compound & case & functional & remark & result \\
\hline
the reaction Cu(P(CH3)3)(acac)* → Cu(P(CH3)3)* + acac* on Al-terminated θ-CuAl2(001) precovered with 2.7 CH3CH(CH2)CH3 per nm² & 1.83 nm² cell, acac: acetylacetonate & rev-vdW-DF2 & this method missed its lab check on clean surfaces' barriers; the surface itself rearranges; a bond is so stretched that an adsorbate may be little more than its pieces; the layer rearranges into a higher form than its reference, and a lower one may exist; an adsorbed state may be short-lived; it may split as it lands; the search may have missed a lower arrangement of the layer; no saddle, as the path falls straight to the products & maximum energy along the proposed reaction path, relative to the adsorbed reactant 0.00 eV \\
reaction MoO2(acac)2* → MoO(acac)2* + O* on Mo(321) precovered with 7.8 O per nm² & 1.67 nm² cell, acac: acetylacetonate & rev-vdW-DF2 & this method missed its lab check on clean surfaces' barriers; the barrier may be far too high, as the top wasn't joined to the reactant; no saddle, as the path falls straight to the products & maximum energy along the proposed reaction path, relative to the adsorbed reactant 0.36 eV; E$_{max}$(proposed path) − E(gas-phase reactant) -3.19 eV \\
reaction AlH(EtCp)* → Al(EtCp)* + H* on Al/Ru-terminated RuAl(110) & - & RPBE//rev-vdW-DF2 & an adsorbate's ring lies on the surface, and has nearly left its metal; no saddle, as the path falls straight to the products; the top lies below the separated reactants or products & maximum energy along the proposed reaction path, relative to the adsorbed reactant -0.70 eV \\
the reaction Co(CO)3* → Co(CO)2* + CO* on Si-terminated CoSi2(111) & - & rev-vdW-DF2 & this method missed its lab check; the barrier may be far too high, as the top wasn't joined to the reactant; no saddle, as the path falls straight to the products & maximum energy along the proposed reaction path, relative to the adsorbed reactant 0.46 eV \\
the reaction H2* → 2 H* on Ir(111) precovered with 7.8 Cl per nm² & 1.03 nm² cell & r²SCAN+rVV10//rev-vdW-DF2 & the same calculation in rev-vdW-DF2 missed its lab check on clean surfaces' barriers; the search may have missed a lower arrangement of the layer; no saddle was found on the path & maximum energy along the proposed reaction path, relative to the adsorbed reactant 0.16 eV; maximum of the proposed path's energy profile (separately adsorbed products set to zero) 0.21 eV; E$_{max}$(proposed path) − E(gas-phase reactant) -0.20 eV \\